First-principles data

compound & case & functional & remark & result \\
\hline
reactant complex of the gas-phase ligand exchange Cu(acac)2 + BH3 → CuH(acac) + BH2OC(CH3)(CHC(CH3)(O)) & doublet; acac: acetylacetonate & ωB97X-D3(BJ) & - & entropy minus the summed entropies of the isolated reactants, all at 1 bar and 298 K -148.6 J/(mol K); additional inter-reactant C–B bond distance 1.75 angstrom; Mayer bond order (MBO) of the additional C–B bond linking the reactants 0.66; net Hirshfeld charge on the first reactant moiety 0.40 e; N$_{α}$ − N$_{β}$ on the first reactant fragment 1.00 \\
CH$_{4}$ adsorbed on the Si-terminated CoSi$_{2}$(111) surface & - & r2SCAN+rVV10//rev-vdW-DF2 & the same calculation in rev-vdW-DF2 missed its lab check on binding energies & harmonic-oscillator adsorption free energy at 10 Pa, 200 °C 0.63 eV; harmonic-oscillator adsorption free energy at 10 Pa, 300 °C 0.77 eV; harmonic-oscillator adsorption free energy at 10 Pa, 400 °C 0.91 eV \\